Within PBEsol, Cd3MgS2Se2 [Cmm2] (remark: doubtful) is found to have a mean electronic relative permittivity of 6.235 and a long-wavelength refractive index (mean over directions) of 2.497.

A sheet of hafnium ditelluride (HfTe$_2$) was studied in PET-OMat-S+D3(BJ) (machine-learned potential), where its lowest optical phonon at the zone centre (negative if imaginary) equals 73.77 cm⁻¹.

barium disilicide (BaSi$_2$) [P6/mmm, No. 191] was studied in PBE, where its density of states within about 0.2 eV of the Fermi level equals 0.630 states/eV per atom.

Y$_3$TaO$_7$ [Cmcm, No. 63] (+1% equibiaxial strain in (001)) was studied in revPBE, where its computed smallest direct gap equals 3.582 eV.

Within WC, PbSb [Fm-3m] (remark: doubtful: the k-mesh, or the interpolation on it, may be too coarse) is found to have a density of states within about 0.2 eV of the Fermi level of 0.666 states/eV per atom and a mean Fermi velocity of 11.98 10⁵ m/s.

Within Stillinger-Weber (force field), ordered HgS$_{0.25}$Se$_{0.75}$ [P3m1, No. 156] is found to have a volume of 27.3 Å³/atom.

Within GFN1-xTB (tight binding), β-silicon nitride (+3% shear deformation between [1-100] and [11-20]) is found to have a hole mass (harmonic mean over directions) of 1.705 m_e, an energy relative to the unstrained cell of 2.548 meV/atom and a shear stress of 2.398 GPa.

Within PET-OMat-S (machine-learned potential), NiCuAl [P3m1, No. 156] is found to have a lowest optical phonon at the zone centre (negative if imaginary) of 109.0 cm⁻¹.